Computed values

tantalum-doped monoclinic HfO₂, S.G. P21/c, cation-site fractions 12.5% Ta and 3.12% compensating vacancies, no applied stress, one SQS realization with cell contents Hf₂₇Ta₄O₆₄ / r2SCAN+rVV10 / mean Born effective charge of Ta 6.01 e / mean Born effective charge of Hf 5.18 e / mean Born effective charge of O -2.56 e
the gas-phase dissociation NiCl2(NCMe)⁺ → NiCl(NCMe)⁺ + Cl, NCMe: acetonitrile / ωB97M-V//ωB97X-D3(BJ) (remark: not checked against measurements; spin-contaminated) / dissociation energy at 0 K 1.22 eV
aluminium antimonide, interstitial Na / HSE06 (remark: a lower state may be missing; this method missed its lab check) / highest stable charge 1 e / lowest stable charge 0.00 e
gas-phase dissociative ionization e⁻ + MoCl2(NCMe)2 → MoCl2(NCMe)⁺ (rearranged) + MeCN + 2 e⁻, NCMe: acetonitrile / B2GP-PLYP-D3(BJ)//ωB97X-D3(BJ) (remark: not checked against measurements) / thermochemical threshold energy at 0 K 8.17 eV
amorphous multicomponent oxide with In, Ga and Zn cations in a mole ratio of 5:1:6, Zn atom (bonded to 4 O; 3.18 Å from the defect) at interstitial H (charge -1; as H on metal; nearest metals Zn at 1.9 Å, In at 2.0 Å, In at 2.2 Å, Zn at 3.2 Å and Ga at 3.3 Å) / r²SCAN (remark: such values missed their lab check; a learned potential made the glass; usually not the lowest form at this charge) / quadrupole coupling C_Q of ⁶⁷Zn -25.9 MHz / field-gradient asymmetry η 0.82
cubic scandium trialuminide in #221, Ga-for-Al substitution / RPBE (remark: not checked against measurements) / formation energy relative to that of Ga's most stable site (extreme Al-rich limit, where a native defect costs no energy) 0.00 eV / formation energy relative to that of Ga's most stable site (extreme Sc-rich limit, where a native defect costs no energy) 0.00 eV / formation energy relative to that of Ga's most stable site (chemical potentials midway between their two extremes) 0.00 eV
Si₂₇C₁₈O₄₅H₅₄ model of organosilicate glass (SiCOH) with a methyl-to-silicon ratio of 2:3, reaction Si-O + H2S → Si-SH + H-O of one molecule with one Si-O bond, lowest identified by screening such bonds / r2SCAN+rVV10 (remark: barely checked against measurements; the glass is a bond-switching model; probably about 0.2 eV too low, to judge by coupled cluster on molecules) / transition-state energy (relative to the free gas and the empty glass) 1.38 eV
TiO₂ (rutile), (110) film at +0.5% biaxial strain, space group Imma, the ideal rutile cell's axes a ≤ b / r2SCAN+rVV10 (remark: this method missed its lab check; its symmetry isn't settled; r2SCAN+rVV10 missed a lab check of how strain shifts anatase's soft mode; undoped rutile TiO2 comes out much too soft) / soft-mode frequency along a 86 cm-1 / soft-mode frequency along b 86 cm-1 / soft-mode frequency along c 72 cm-1 / soft-mode share of the ionic permittivity along a 0.20 / soft-mode share of the ionic permittivity along b 0.20 / soft-mode share of the ionic permittivity along c 0.33
freestanding (001)-oriented monoclinic HfO₂ (P21/c) thin film with a thickness of 6 cation layers, adsorbate density 1 NH₃/26 Å² on each face / r2SCAN+rVV10 (remark: not checked against measurements; sensitive to the arrangement of H; the k-mesh can miss a band edge) / electron affinity (from the bulk band edge, face with the higher vacuum level) 1.97 eV / electron affinity (from the bulk band edge, face with the lower vacuum level) 1.79 eV
CH₃C(CH₂)CH₃ adsorbed on Si-terminated t-MoSi₂(112) / RPBE//rev-vdW-DF2 (remark: the same calculation in rev-vdW-DF2 missed its lab check) / adsorption energy (negative if bound) -0.23 eV / formation energy (against CH4(g) and H2(g)) 3.45 eV
sapphire (aluminum(III) oxide), vacancy on the O sublattice, charge 0, atom: O with 4 Al at 1.86 to 1.96 Å, 2.5 Å from the defect / PBEsol ΔSCF on r2SCAN geometries (remark: such values missed their lab check) / core-level O 1s binding-energy shift (relative to the perfect crystal) -0.02 eV
the gas-phase ion-pair formation e⁻ + NiCl → Ni⁺ + Cl⁻ + e⁻ / B2GP-PLYP-D3(BJ)//ωB97X-D3(BJ) (remark: not checked against measurements; the double hybrid and the other functionals disagree; spin-contaminated; an electronic state is unsure) / thermochemical threshold energy at 0 K 6.96 eV
Ca/1H-WS₂ free-standing monolayer with a four-S vacancy cluster made of two adjacent empty columns (one Ca atom) / r2SCAN+rVV10 (remark: not checked against measurements; assumes that the spin changes freely) / barrier to pass through the sheet from where it lands 4.20 eV
clean (110) surface of molybdenum, ethanol adsorbed, 1.12 nm² slab cell, gas phase at 10 Pa / transition-state theory on r2SCAN+rVV10 / log10 of the equilibrium fractional coverage by the intact molecule, ignoring reactions (250 °C) -2.6
an isolated pair of neutral Zn and As atoms, lowest electronic state found / scalar-relativistic r2SCAN / highest occupied orbital energy (0.6 Å apart) -2.10 eV / highest occupied orbital energy (0.7 Å apart) -2.07 eV / highest occupied orbital energy (0.8 Å apart) -6.48 eV / highest occupied orbital energy (0.9 Å apart) -6.97 eV / highest occupied orbital energy (1 Å apart) -6.55 eV / highest occupied orbital energy (1.1 Å apart) -6.47 eV
wurtzite AlN, 180° DW, (101̄0) wall plane, V_N at the wall, IDB*-type zigzag wall, +2% biaxial c-plane strain, defect charge +1, wall area per defect 93 Å², migration under a flat-wall constraint / r2SCAN on r2SCAN+rVV10 geometries (remark: not checked against measurements) / barrier for the same area of wall without the defect 2.541 eV